* rhombohedral NiBa2P (space group R3m), neutral vacant barium site (site 2 of 2), 28-atom supercell, elemental reference states: MACE-MPA-0 (machine-learned potential) defect formation energy 1.49 eV
* hexagonal PbPdYb (space group P-62m): r2SCAN lattice constant a 7.850 Å, lattice constant c 3.831 Å